DFT results

| Formula | Space group | System | experimental value | Method | Remark | Result |
|---|---|---|---|---|---|---|
| Ni3ZnN | P63/mmc | - | - | r²SCAN | - | relative spread of the superconducting gap over the Fermi surface (r2SCAN, with any SOC correction) 45 %; defect-free London length λL calculated with r2SCAN, including the spin-orbit correction if any 137 nm; intrinsic coherence length ξ0 (r²SCAN, SOC-corrected where applicable) 5 nm; r2SCAN λ⟨ω²⟩ with spin-orbit correction where applied 545 meV²; α²F-weighted log-average phonon energy from r2SCAN, including any correction for SOC 10.1 meV |
| In2Se3 | P6_3mc | carriers: both | - | HSE06 | - | HSE06 electron effective mass along the lightest direction 0.28 m0; HSE06 conduction-band effective mass in the heavy-mass direction 0.93 m0; assured electron density-of-states effective mass (HSE06) 1.41 m0; electron complexity factor (HSE06) 7.5; assured electron complexity factor (HSE06) 7.5; minimum vertical separation between the two lowest conduction bands near the CBM (HSE06) 0.00 eV |
| Rb2Na2Sn2Sb2BrCl | R3m | - | - | HSE06+D3 | - | volume 31.4 A^3/atom |
| ordered MoSe0.5S1.5 | P3m1 | - | - | HSE06+D3 | - | magnetic moment 0.00 μB/atom |
| LaSc2O4 | Cmcm | - | - | r²SCAN | - | shear elastic modulus 88 GPa; elastic modulus 225 GPa |
| BaOsIrB2 | I-4m2 | gap: HSE06, wavelength: 248, period: 100, width: 30, height: 200 | - | r²SCAN, with independent particles | - | film n at 248 nm 2.66; extinction coefficient k of the film at 248 nm 1.63 |
| TaFeAs | F-43m | - | - | r²SCAN | - | shear elastic modulus 110 GPa; elastic modulus 281 GPa |
| CsAlSb4 | Pnma | - | - | r²SCAN+rVV10 | - | E_form -0.34 eV atom⁻¹ |
| ZnP2N4 | R-3 | - | - | r²SCAN | - | volumetric mass density 4.12 g/cm³; formation energy ΔEcp relative to the most competing phases -95 meV per atom; cohesive energy Ec 4.48 eV atom⁻¹ |
| CsTi6Ge2Si4Te6 | Fmmm | - | - | r²SCAN | - | room-temperature resistivity 25.2 μΩ cm |
| BaCdTe2 | Pnma | - | - | HSE06 | - | calculated bandgap energy 1.96 eV |
| Zr4Ru7As6 | Im-3m | - | - | r²SCAN | - | bulk modulus B 205 GPa |
| Ti2NbHgB4 | P-6m2 | - | - | GGA-PBEsol | - | E_form -0.80 eV atom⁻¹ |
| (100) CuCo3O6 surface | C2/m | - | - | r²SCAN | - | work function φ 5.98 eV |
| (102) FeCo2Si6 surface | I4/mmm | - | - | r²SCAN | - | work function φ 5.11 eV |
| Pb2TiVO6 | Ima2 | (130) surface | - | r²SCAN+U | - | specific surface energy 0.77 J/m² |
| (102) BeCP2 surface | I-42d | - | - | r²SCAN+rVV10 | - | specific surface energy 1.54 J/m² |
| YTh4N5 | R-3m | - | - | r²SCAN, at 300 K with vibrations | - | equilibrium volume at room temperature (r2SCAN + phonons) 16.93 A^3/atom |
| Rb4HgGa12Sb6P4 | I-43m | temperature: 300 | - | r²SCAN | - | 4ph scattering rate Γ_4ph normalised by the total rate for heat-carrying modes at room temperature (BTE with r2SCAN force constants) 7.1 %; phonon mean free path at 50% cumulative lattice thermal conductivity at room temperature (BTE, r2SCAN) 69.9 nm |
| Tl5SrTiVS8 | P2_1 | - | - | r²SCAN+rVV10 | - | magnetic moment 0.00 μB/atom |
| AgScSe2 | P-3m1 | - | - | AMSET without the carriers' screening of phonons (r²SCAN's bands fitted to HSE06's, with spin-orbit coupling) | - | polar optical phonon (POP) fraction of intrinsic hole scattering at room temperature 98 %; best-to-worst-axis S²σ ratio at room temperature from AMSET, at the hole concentration that maximises the best-axis S²σ 2.1; doping-optimised p-type AMSET power factor along the most favourable axis at room temperature 3.5 μW/(cm K²); electrical conductivity σ computed with AMSET for 10¹⁹ cm⁻³ hole doping at room temperature 110 S/cm; hole mobility at p = 10¹⁹ cm⁻³ and 300 K (AMSET) 69 cm²/(V s) |
| Ba2HfTe4 | Pbam | (011) surface | - | r²SCAN+rVV10 | - | specific surface energy 0.43 J/m² |
| BeB2CN4 | I-42m | temperature: 300 | - | Boltzmann equation in r²SCAN | - | mean phonon thermal conductivity at room temperature calculated with the r2SCAN functional 519.9 W m-1 K-1; smallest principal value of the lattice thermal conductivity tensor at room temperature from the Boltzmann transport equation with r²SCAN 517.56 W m-1 K-1; r2SCAN Boltzmann-transport lattice thermal conductivity anisotropy (highest/lowest direction) at room temperature 1.01; r2SCAN BTE mode-averaged phonon linewidth normalized by frequency at room temperature 0.06 %; ratio of coherence conductivity κc to total lattice thermal conductivity κL at room temperature (BTE with the r2SCAN functional) 0.09 % |
| Ca3Ta4Nb2O12 | Pmm2 | - | - | HSE06 | - | calculated min. direct gap 2.17 eV |
| Ag2Au | Immm | - | - | r²SCAN, from the Fermi surface | - | average plasma frequency ωp 8.23 eV |
| ilmenite-type LiNbO3 | - | - | - | r²SCAN | - | phonon thermal conductivity κph in the direction where it is highest, from the Boltzmann equation with r2SCAN at room temperature 3.21 W m-1 K-1 |
| LiAg3Sc4S8 | R-3m | - | - | HSE06 | - | calculated min. direct gap 2.64 eV |
| Be7SiN6 | Pmm2 | temperature: 300 | - | HSE06 | - | lattice part of the thermal conductivity parallel to c at room temperature (Boltzmann transport theory, HSE06 hybrid DFT) 40.13 W m-1 K-1 |
| Na2AuP | Cmcm | - | - | HSE06 | - | volume 21.7 A^3/atom |
| CuHg2GaTe4 | I-42m | - | - | HSE06 | - | calculated min. direct gap 0.59 eV; calculated electronic band gap Eg with SOC included 0.31 eV; volumetric mass density 6.93 g/cm³; formation energy ΔEcp relative to the most competing phases 14 meV per atom |
| TiBr2 | P6_3/mmc | - | TiBr2 (P-3m1): formation enthalpy -407 kJ/mol (298 K) | optB86b-vdW | - | E_form -1.18 eV atom⁻¹ |
| (110) Rb2ZrTe3 surface | P2_1/c | - | - | r²SCAN | perhaps lowered by a distortion | specific surface energy 0.20 J/m² |